{"formula": "Pt4AlGa3", "sg": "#229", "xc": "HSE06", "remark": "doubtful: the cell and its end members may not have kept one structure", "mixing energy relative to PtAl and PtGa in the Pm-3m structure [meV per atom]": 7.133}